At the r2SCAN+U level, CeSrRbCl6 in P-31c shows a Ce atomic magnetic moment μ(Ce) of 0.99 Bohr magnetons.
At the r2SCAN level, PtNi5 in Amm2 shows a Pt atomic magnetic moment μ(Pt) of 0.35 Bohr magnetons.
At the r2SCAN level, MnZr8 in I4/mmm shows a Mn atomic magnetic moment μ(Mn) of 4.16 Bohr magnetons.
According to r2SCAN+rVV10, C34H24F6MnN4O8 in P-1 has a Mn atomic magnetic moment μ(Mn) of 4.16 Bohr magnetons.
At the r2SCAN level, Ru5MnZr2B2 in P4/mbm shows a Mn atomic magnetic moment μ(Mn) of 3.29 Bohr magnetons.
According to r2SCAN+rVV10, UBaTl2Cl8 in Pmmm has a U atomic magnetic moment μ(U) of 1.90 Bohr magnetons.
According to r2SCAN, PtCoMnTi in F-43m has a Mn atomic magnetic moment μ(Mn) of 3.90 Bohr magnetons, a Co atomic magnetic moment μ(Co) of 1.72 Bohr magnetons and a Pt atomic magnetic moment μ(Pt) of 0.39 Bohr magnetons.
At the r2SCAN level, Au2CoLa8 in C2/m shows a Co atomic magnetic moment μ(Co) of 0.12 Bohr magnetons.
At the r2SCAN level, MnFe4Al3 in P4/mmm shows a Mn atomic magnetic moment μ(Mn) of 3.56 Bohr magnetons.
According to r2SCAN, CrMn2Ni in P4/mmm has a Cr atomic magnetic moment μ(Cr) of -2.77 Bohr magnetons, a Mn atomic magnetic moment μ(Mn) of 3.67 Bohr magnetons and a Ni atomic magnetic moment μ(Ni) of 0.92 Bohr magnetons.
According to r2SCAN, Rh5FeMg2Si2 in P4/mbm has a Fe atomic magnetic moment μ(Fe) of 3.47 Bohr magnetons.
According to r2SCAN, Au4MnMg3 in P4/mmm has a Mn atomic magnetic moment μ(Mn) of 4.22 Bohr magnetons.
At the r2SCAN level, YbBa2SbO6 in Fm-3m shows an Yb atomic magnetic moment μ(Yb) of 0.94 Bohr magnetons.
According to r2SCAN, YCo4Al8 in I4/mmm has an Y atomic magnetic moment μ(Y) of -0.05 Bohr magnetons and a Co atomic magnetic moment μ(Co) of 0.84 Bohr magnetons.
At the r2SCAN level, AlCo2 in P-3m1 shows an Al atomic magnetic moment μ(Al) of -0.05 Bohr magnetons.
According to r2SCAN+rVV10, PaHgBaCl6 in P-31c has a Pa atomic magnetic moment μ(Pa) of 0.93 Bohr magnetons.